Simulation summary

CuLi5O4 [C2/m] ((100) biaxial strain, ε = -0.5%) was studied in r²SCAN, where its lowest optical phonon frequency at Γ (imaginary shown as negative) equals 253.2 cm^-1.
Within HSE06, AlLuMgO4 [Imma] (uniaxial [010] strain of -1%) is found to have a calculated electronic band gap of 5.04 eV.
Within PET-MAD-S 1.6 (machine-learned potential), Ga2S2Te [I41md] is found to have a directionally averaged lattice thermal conductivity κ_L at 300 K of 5.031 W/m·K, a lattice thermal conductivity κ_⊥ (normal to c) at 300 K of 4.816 W/m·K, a lattice thermal conductivity in the c direction at 300 K of 5.460 W/m·K and an orientation-averaged phonon thermal conductivity at 300 K for isotopically pure material of 5.128 W/m·K.
Within SevenNet-0 (machine-learned potential), Cd2InLa3 [P4/mmm] is found to have an enthalpy of formation of -0.41 eV/atom.
Ti2RuPdGa2 [P-6m2] (at 12 GPa) was studied in LDA, where its V/N equals 13.3 Å³ per atom.
YV2Ga2 [I4/mmm] was studied in PBEsol, where its enthalpy of formation equals -0.31 eV/atom.
Within BEEF-vdW, Al6Co4NbTa [I4/mmm] ((100) biaxial strain, ε = +1%) is found to have a near-Fermi-level density of states (DOS, window half-width ≈ 0.4 eV) of 0.548 states/eV per atom, an energy relative to the unstrained structure of 2.228 meV atom⁻¹ and a mean biaxial stress (tension positive) of 2.774 GPa.
Within r²SCAN+SOC, CuIn3Sb2S2 [P-4m2] is found to have an enthalpy of formation of -0.36 eV/atom.